crystal, symmetry, case, theory, remark, result
amorphous In-Ga-Zn oxide (In:Ga:Zn = 4:1:1), -, "In atom (bonded to 6 O; to 7 O without the defect; 2.55 Å from the defect) at an O vacancy (charge +2; the missing O was bonded to 4 In; nearest metals In at 2.0 Å, In at 2.6 Å, In at 2.6 Å, In at 2.7 Å and In at 3.6 Å)", HSE06 on r²SCAN geometries, "such values missed their lab check, which had only other elements; a learned potential made the glass; includes a lasting rearrangement of the glass; the sign means little, as η is near 1", quadrupole coupling C_Q of ¹¹⁵In 148 MHz
monoclinic Ga2O3, -, "tin-for-gallium substitution complexed with a zinc-for-gallium substitution, charge +1, spin 1/2, on the Ga site with 4 O at a mean 1.84 Å and the Ga site with 6 O at a mean 2.00 Å, about Cs symmetry, nucleus: O with 3 Ga at 1.84 to 1.92 Å, 2.78 Å from the atom with the most spin, mean of 2 alike", HSE06, -, principal ¹⁷O hyperfine value (smallest in size) 1.43 MHz; principal ¹⁷O hyperfine value (middle in size) 1.49 MHz; principal ¹⁷O hyperfine value (largest in size) -10.5 MHz; core-polarization part of the isotropic ¹⁷O hyperfine coupling 3.01 MHz
In-Zn-O in the amorphous phase (In:Zn at. ratio 1:3), -, "Zn atom (bonded to 4 O at 1.94 to 2.04 Å), defect-free, quenched sample 5", HSE06 on r²SCAN geometries, "such values missed their lab check; a learned potential made the glass; the sign means little, as η is near 1", quadrupole coupling C_Q of ⁶⁷Zn -13.4 MHz
ZrSiO4, I41/amd, P on O's site, DD-RSH-CAM, -, "distance from the P atom to its nearest neighbour, O (charge +1) 1.71 Å; displacement of the P atom from the lattice site (charge +1) 0.68 Å; distance from the P atom to its nearest neighbour, Si (charge 0) 2.07 Å; displacement of the P atom from the lattice site (charge 0) 0.13 Å; distance from the P atom to its nearest neighbour, Si (charge -1) 2.01 Å; displacement of the P atom from the lattice site (charge -1) 0.36 Å"
(0001)-oriented β-Si3N4 with 6.0 NH2 and 6.0 NH surface species per nm², -, "band of the Hf-N stretch of NH2 bonded to Hf (one mode per cell) at the reacting site before the step N-Hf(NH2)(NEtMe)2* + NH3 → N-Hf(NH2)2(NEtMe)* + HNEtMe (earlier: Hf(NEtMe)4 binds at N-H and loses NEtMe as HNEtMe, then NH3 replaces the grafted group's NEtMe with NH2, releasing HNEtMe), 1.5 nm² cell", r²SCAN+rVV10, "not checked against measurements; less sure, as it couples to atoms that were held", "infrared intensity (per cell, field normal to the surface) 1.3 km/mol"
"GaMe3 adsorbed on GaAs(110), with one OH on each top Ga and one H on each top As", -, "coverage 0.74 per nm², reacted: split into GaC2H7O (with OH from the surface, unbound) and CH3 (on Ga), 1 Ga-C bond opened", r²SCAN+rVV10, "not checked against measurements; the surface is metastable, as it has a lower form; other products may be lower", reactive adsorption energy from the gas (negative if exothermic) -1.59 eV
quartz (SiO2), P3_221, "gallium-for-silicon substitution complexed with a sulfur-for-oxygen substitution, charge 0, spin 1/2, about C1 symmetry, nucleus: S with 1 Si at 2.12 Å and 1 Ga at 2.34 Å, part of the defect and with the most spin", r²SCAN on HSE06 geometries, -, quadrupole coupling eQVzz/h of ³³S -34.1 MHz; net spin on the atom (in its Voronoi cell) 0.804 electrons
orthorhombic Pca2_1 HfO2:Mg (3.12% of cation sites) with compensating vacancies on 1.56% and additional uncompensated vacancies on 1.56% of the O sites, -, "stress-free, one quasi-random Hf31MgO62 cell", LDA, not checked against measurements, mean static permittivity (at fixed strain) 21.1; mean optical permittivity 5.27; static permittivity along the long axis a (at fixed strain) 18.7; static permittivity along b (at fixed strain) 22.9; static permittivity along the polar axis c (at fixed strain) 21.7